Calculated properties

Neutral V_{La} in tetragonal LaPd₅Al₂ (space group I4/mmm) (supercell size: 32 atoms) was studied in r2SCAN-L, where its DOS near EF (about ±0.4 eV) equals 0.348 states/eV per atom.

Co_{Ni} in tetragonal MoNiCu₂ (space group P4mm) (1 out of 8) was studied in DFT-PBEsol, where its DOS near EF (about ±0.4 eV) equals 0.695 states/eV per atom, its spin polarisation near the Fermi level equals -2.72 %, its total spin magnetic moment of the cell equals 0.516 μB and its maximum spin magnetic moment on a single atom equals 0.448 μB.

hexagonal Mg₆ZnIn₂ (space group P6̄2m) was studied in DFT-r2SCAN, where its DOS near EF (about ±0.4 eV) equals 0.366 states/eV per atom.

Within HISS, neutral Ruᵢ in trigonal Sc₃RuGa₂Al₃ (space group P31m) (supercell size: 27 atoms) is found to have a DOS near EF (about ±0.4 eV) of 0.319 states/eV per atom.

monoclinic Zn₇Al (space group C2/m) was studied in BLYP, where its DOS near EF (about ±0.4 eV) equals 0.325 states/eV per atom.

Neutral Sc_{Ga} (site 1 of 3) in orthorhombic Sc₄Ga₃Ge (space group Pmm2) (supercell size: 32 atoms) was studied in SOGGA11, where its DOS near EF (about ±0.4 eV) equals 0.739 states/eV per atom.

Within SCAN+rVV10, Cd_{Au} (site 1 of 2) in monoclinic Au₄InSb (space group P2/c) (1 out of 16) is found to have a DOS near EF (about ±0.4 eV) of 0.339 states/eV per atom.

Within DFT-HSE06, Ti5Te (space group Cmmm) is found to have a DOS near EF (about ±0.4 eV) of 0.776 states/eV per atom.

Within DFT (LDA), a neutral Ag interstitial in NiAuAgIn2 (space group P3m1) (30-atom cell) is found to have a DOS near EF (about ±0.4 eV) of 0.501 states/eV per atom.

P_{S} in cubic PdAsS (space group P2₁3) (1 out of 8) was studied in r2SCAN+SOC, where its DOS near EF (about ±0.4 eV) equals 0.414 states/eV per atom.

Within MS0, In_{Al} (next to 1 Au and 3 Ge) in rhombohedral CaAuAl₄Ge₂ (space group R3̄m) (1 out of 16) is found to have a DOS near EF (about ±0.4 eV) of 0.187 states/eV per atom.

Within DFT-HSE06, cubic RuPdAs (space group F4̄3m) is found to have a DOS near EF (about ±0.4 eV) of 0.352 states/eV per atom.

Within DFT-HSE06, orthorhombic Nb₂AgAuIn₂ (space group Amm2) is found to have a DOS near EF (about ±0.4 eV) of 0.573 states/eV per atom and an enthalpy of mixing ΔH_mix from the P63/mmc end members NbAuIn and NbAgIn of -2.881 meV atom⁻¹.

Ti substituting for V in VCoAs (space group Pnma) (1 in 8) was studied in DFT-r2SCAN (remark: doubtful), where its DOS near EF (about ±0.4 eV) equals 0.564 states/eV per atom, its spin polarisation near the Fermi level equals 28.98 %, its total spin magnetic moment of the cell equals 6.865 μB and its maximum spin magnetic moment on a single atom equals 1.576 μB.

Within DFT-PBEsol, Ag_{Bi} in hexagonal Zr₆RhBi₂ (space group P6̄2m) (1 out of 6) is found to have a DOS near EF (about ±0.4 eV) of 0.952 states/eV per atom.

Within DFT-PBEsol, Ag_{Au} in tetragonal La₂Ni₄AuSb₃ (space group P4̄m2) (1 out of 4) is found to have a DOS near EF (about ±0.4 eV) of 0.584 states/eV per atom.

Within DFT-r2SCAN, a neutral Co vacancy in YMnCo4 (space group F-43m) (24-atom cell) is found to have a DOS near EF (about ±0.4 eV) of 0.751 states/eV per atom, a spin polarisation near the Fermi level of -59.61 % and a maximum spin magnetic moment on a single atom of 3.970 μB.

Within AM05, neutral Sb_{Pt} (site 1 of 3) in orthorhombic Ba₂Pt₄Ga₃Sb (space group C222) (supercell size: 30 atoms) is found to have a DOS near EF (about ±0.4 eV) of 0.422 states/eV per atom.

Li substituting for Cu in CoPtPdCu (space group P4mm) (1 in 8) was studied in DFT-PBEsol, where its DOS near EF (about ±0.4 eV) equals 0.870 states/eV per atom, its spin polarisation near the Fermi level equals -48.07 %, its total spin magnetic moment of the cell equals 20.15 μB and its maximum spin magnetic moment on a single atom equals 2.010 μB.

tetragonal ZrTi₃Ge₂ (space group I4mm) was studied in WC, where its DOS near EF (about ±0.4 eV) equals 0.974 states/eV per atom.

In_{Co} in tetragonal Co₂ZrSi₂ (space group I4/mmm) (10% In doping) was studied in DFT-HSE06, where its DOS near EF (about ±0.4 eV) equals 0.346 states/eV per atom.

Neutral V_{Zr} in hexagonal Zr₃PdAu₂Zn₃ (space group P6̄2m) (supercell size: 27 atoms) was studied in DFT-HSE06, where its DOS near EF (about ±0.4 eV) equals 0.577 states/eV per atom.

Within optB88-vdW, neutral V_{Ag} in cubic Sr₄Ag (space group Pm3̄m) (supercell size: 35 atoms) is found to have a DOS near EF (about ±0.4 eV) of 0.993 states/eV per atom.

monoclinic Hf₅Se₇Te₃ (space group Cm) was studied in rVV10, where its DOS near EF (about ±0.4 eV) equals 0.200 states/eV per atom.

Within GAM, neutral Nb_{Ti} (site 1 of 3) in orthorhombic NbTi₅Si₆ (space group Immm) (supercell size: 24 atoms) is found to have a DOS near EF (about ±0.4 eV) of 0.604 states/eV per atom.

Within SOGGA, a neutral In-on-Nb antisite (site 3 of 4) in Nb15In (space group Pm-3m) (32-atom cell) is found to have a DOS near EF (about ±0.4 eV) of 1.093 states/eV per atom.

TiPt4S3Se7 (space group P3m1) was studied in GFN1-xTB (tight binding) (remark: doubtful: it relaxed to a cell whose proportions differ from the given one's by over 8%), where its DOS near EF (about ±0.4 eV) equals 0.775 states/eV per atom.

Neutral Ru_{Pt} (5-fold site) in tetragonal Ca₂RuPt₃Si₄ (space group P4̄m2) (supercell size: 30 atoms) was studied in DFT-HSE06, where its DOS near EF (about ±0.4 eV) equals 0.335 states/eV per atom.

Within DFT-HSE06, neutral Fe_{Cr} in tetragonal CrFe₂GaC (space group P4/mmm) (supercell size: 30 atoms) is found to have a DOS near EF (about ±0.4 eV) of 0.326 states/eV per atom, a spin polarisation near the Fermi level of -15.08 %, a total spin magnetic moment of the cell of 45.21 μB and a maximum spin magnetic moment on a single atom of 2.603 μB.

Within MS-B86bl, neutral In_{Sn} in hexagonal Rh₆In₃B₂Sn₂ (space group P6̄2m) (supercell size: 26 atoms) is found to have a DOS near EF (about ±0.4 eV) of 0.384 states/eV per atom.

Within AM05, Fe2AlSi (space group Pm-3m) is found to have a DOS near EF (about ±0.4 eV) of 0.851 states/eV per atom.

Hf_{Ca} in tetragonal CaScSe₂ (space group P4/mmm) (1 out of 8) was studied in HSE03, where its DOS near EF (about ±0.4 eV) equals 0.332 states/eV per atom.